Calculated properties

beta-Si3N4 (P63/m), vacancy of Si next to interstitial H, net spin 0 μB at charge +1 and 1 μB at charge 0, in a metastable form at charge 0
functional: HSE06
remark: the same atoms are lower as another defect; such barriers missed their lab check, and real ones can be far lower
classical activation energy for hole capture at charge 0, from the CC diagram: 0.01 eV
hole capture barrier from Marcus theory (initial charge state 0): 0.02 eV

oxygen vacancy with 2 incorporated fluorine atoms near the interface of amorphous HfO$_2$ on amorphous InGaZnO$_4$, at a depth of 2.0 Å in amorphous InGaZnO$_4$ from interface 2
functional: r2SCAN
remark: one site in one model; the glass itself may hold the carrier; the defect moves or rebonds away from this site; involves a charge at which the stack's own anions bond to each other; the same calculation in HSE06 missed its lab check
+2/0 CTL referenced to the VBM of amorphous InGaZnO$_4$: 0.86 eV

H/Mo(100) with 5.1 H atoms nm⁻² adsorbed on the originally clean surface, removal of one surface atom as Mo(g), 0.79 nm² slab cell
functional: RPBE//r2SCAN+rVV10
remark: not checked against measurements; a rebuilt layer, which a real surface needn't reach; an upper bound; r2SCAN+rVV10's magnetism here may be an artefact
lowest-energy removal cost among the sites examined, any ligands taken off the surface: 6.07 eV

Sn segregated to the coincidence interface between Mo(110) and Si-terminated 3C-SiC(111), interfacial solute density of one atom per 0.84 nm², 6:5 surface cells in coincidence at 19.5°, SiC side strained by 2.3% and 0.2%
functional: r2SCAN
remark: this method missed its lab check; an idealized interface, with no sites tried inside the SiC; includes a transfer of charge that parted faces wouldn't have
free-surface minus interface segregation energy per solute atom (Rice-Wang, negative = embrittling), with the solute on the SiC fracture surface: -1.86 eV
segregation-induced change in W$_{sep}$ per unit area (solute staying on the SiC fracture surface): -0.35 J m-2

NTa (Fm$\bar{3}$m), freestanding 1.1-nm-thick (100)-oriented thin film, conduction along [011] at 300 K, 5 atomic planes thick
functional: r2SCAN
remark: not checked against measurements
ballistic conductance per unit width: 17.1 G₀/nm
ballistic conductance per unit cross-sectional area: 1.21 ×10¹⁵ S/m²
bulk-normalized ballistic conductance per area: 0.732
conductivity relative to bulk at the same constant relaxation time: 0.534

second intermediate in the aqueous cleavage of the W-N bond of WO2(OH)-NHWO2OH (a cluster model of the oxidised surface of a nitride of W) by H3PO4, 3 further explicit waters, etchant at 1 mol/L, a path on which the metal first binds the new group; at this point: with the bond whole and a new group other than water on the metal
functional: ωB97M-V/SMD//B3LYP-D4
W-N WBO (bond to leaving group): 0.45
IAO charge on the central W atom: 2.03 e
IAO partial charge of the leaving nitrogen atom: -0.94 e

single Cl atom on freestanding 1L h-BN with one V_N defect, side-asymmetric relaxed defect, upper side defined by convention
functional: transition-state theory on r2SCAN+rVV10
remark: not checked against measurements; the atom probably desorbs more easily than it passes; assumes that the spin changes freely; rough, by a factor of ten or more; no tunnelling
log10 k$_{pen}$ (s⁻¹), from where it lands from above, 25 °C: -76.4
log10 of the prefactor for crossing the barrier through the sheet in s⁻¹ (from where it lands from above, 25 °C): 11.9
log10 k$_{pen}$ (s⁻¹), from where it lands from above, 400 °C: -27.1
log10 of the prefactor for crossing the barrier through the sheet in s⁻¹ (from where it lands from above, 400 °C): 11.9

gaseous Ru(CO)(PF3), name: carbonyl(trifluorophosphine)ruthenium
functional: binary-encounter-Bethe (BEB) theory on G0W0 levels//ωB97X-D3(BJ)
remark: not checked against measurements; a ground state's spin is unsure
total electron impact ionisation cross-section at 8 eV: 0.121 Å²
total electron impact ionisation cross-section at 10 eV: 0.807 Å²
total electron impact ionisation cross-section at 12 eV: 1.80 Å²
total electron impact ionisation cross-section at 15 eV: 3.17 Å²
total electron impact ionisation cross-section at 20 eV: 5.96 Å²
total electron impact ionisation cross-section at 30 eV: 10.5 Å²

c-Si, sulfur–tellurium complex (S$_{\mathrm{Si}}$–Te$_{\mathrm{Si}}$), charge +1, spin 1/2, about Cs symmetry, nucleus: Si with 1 S at 2.29 Å and 3 Si at 2.33 to 2.36 Å, 3.97 Å from the atom with the most spin
functional: HSE06
remark: probably depends on the cell's size; sensitive to the k-mesh; the isotropic part lacks core polarization
²⁹Si isotropic hyperfine coupling constant: -19.6 MHz
²⁹Si anisotropic hyperfine parameter b (with A∥ = a + 2b): -7.37 MHz

amorphous indium gallium zinc oxide with an atomic ratio of In:Ga:Zn = 2:3:1, O atom (neighbours Ga at 1.81 Å (which has 4 O), Ga at 1.86 Å (4 O), In at 2.12 Å (6 O); 2.06 Å from the defect) at an O vacancy (charge +2; the missing O was bonded to 1 In and 2 Ga; nearest metals Ga at 2.3 Å, Ga at 2.4 Å, In at 2.6 Å, Zn at 2.8 Å and Ga at 3.1 Å), spectrum broadened by 1 eV, photon energies calibrated using the experimental ZnO peak
functional: LAK with a full core hole on r2SCAN geometries
remark: such values missed their lab check; a learned potential made the glass; includes a lasting rearrangement of the glass
O K-edge absorption onset at a cross section of 0.25 Mb: 532.88 eV
centre of gravity of the oxygen K-edge X-ray absorption spectrum over 528–548 eV: 538.78 eV
1st peak energy in O K-XANES (of 2 peaks): 534.5 eV
O K-edge NEXAFS peak energy (2nd peak out of 2): 540.1 eV

gaseous CH2CHO, name: vinoxy radical
functional: binary-encounter-Bethe (BEB) theory on G0W0 levels//ωB97X-D3(BJ)
remark: not checked against measurements
electron energy at the ionization cross section maximum: 84 eV

unterminated amorphous InGaZnO$_4$, one impact of a neutral 15 eV Ar atom, normal impact, aimed 0.1 Å from the top In atom, perpendicular distances of the path 1.69 Å to O level with the top and 0.10 Å to In 1.2 Å below the top, slab temperature 0 K
functional: r2SCAN+rVV10 on r2SCAN geometries
remark: not checked against measurements; one trajectory, not a mean; a learned potential made the glass
lasting change in total energy on going from the undisturbed target and free incident particle to the relaxed target plus any departed particles at rest: 0.65 eV

4H-CSi, sodium incorporated on the carbon sublattice, 4H, Na on the C(h) site, relaxed off-center into an interstitial–vacancy-like configuration, q = +2, 1 unpaired electron
functional: HSE06 (partly with r2SCAN force constants) + T-matrix
remark: not checked against measurements; the defect's scattering is probably a little low; a charged defect's resonance can depend on the cell's size; leaves out scattering by the defect's spin or reorientation; from a small supercell, whose images affect the defect strongly; rough, as a distortion around the defect is nearly unstable
lowest phonon scattering resonance frequency (sharp or broad) from phase-shift analysis: 2.9 THz

an extra Ag atom in amorphous sp²-bonded BN, Fermi level at mid-gap
functional: DD-PBE0 on r2SCAN geometries
remark: not checked against measurements; the glass is a bond-switching model; the cell was lower at charge 0, which isn't counted
most stable charge state: 1 e

TaF5 adsorbed on bare monoclinic HfO2(-111), coverage 0.76 per nm², intact
functional: r2SCAN+rVV10
remark: at best metastable, as a reacted form is lower in r2SCAN+rVV10
deformation energy of the substrate: 1.52 eV
adsorbate deformation energy: 2.17 eV
adsorbate-surface interaction energy E$_{int}$ at the adsorbed geometry: -7.27 eV
dispersion component of the adsorption energy from the nonlocal correlation functional: -0.42 eV
zero-point energy change upon adsorption (ΔZPE): 0.03 eV
largest harmonic wavenumber of the adsorbed species: 804 cm⁻¹

As$_2$Se$_3$ with an amorphous structure, reaction Se-Se + H2 → Se-H + H-Se of one molecule with one Se-Se bond, typical homopolar bond of 2.36 Å, target Se with 1 Se and 1 As neighbours, departing Se with 1 Se and 1 As neighbours, making 108° with the bond
functional: transition-state theory on r2SCAN+rVV10
remark: not checked against measurements; a learned potential made the glass; other bonds change too; may be several orders of magnitude too high; no tunnelling or back reaction
decadic logarithm of the rate coefficient in s⁻¹ for a molecule in the site neighbouring the bond at 25 °C: -3.6
log10 of the reaction rate per bond in s⁻¹ at 25 °C, in equilibrium with the gas at 1 bar: -19.4